First-principles data

Q: What does transition-state theory on rev-vdW-DF2//r2SCAN+rVV10 (no better than guessing on published processes) give for the initial uptake of bis(cyclopentadienyl)cobalt after the inhibitor aniline (100 Pa; a full layer wherever it stays) on Co(0001) (clean) vs. a-SiO$_2$ (4.1 OH nm⁻²) (precursor gas at 10 Pa) (remark: this method missed its lab check on sticking probabilities; first steps on ideal surfaces, not a film's selectivity; one patch of a glass that a learned potential made; the slab has a lower form; this approach missed its lab check on selectivity; uptake on Co(0001) may be too high)?
A: The decadic logarithm of the uptake rate ratio r(Co(0001))/r(SiO$_2$) at 150 °C is 6.1, the decadic logarithm of the uptake rate ratio r(Co(0001))/r(SiO$_2$) at 250 °C is 3.8 and the decadic logarithm of the uptake rate ratio r(Co(0001))/r(SiO$_2$) at 350 °C is 2.2.